PET-OMAD-S (machine-learned potential) run on orthorhombic SrCuO2, sheared by +3.38% between the [001] and [100] axes finished: strain energy = 1.615 meV atom⁻¹, shear stress τ = 1.085 GPa
SevenNet-0 (machine-learned potential) run on TiO2(B) [C2/m], +2.25% shear strain between [001] and [010] finished: strain energy = 0.959 meV atom⁻¹, shear stress τ = 1.124 GPa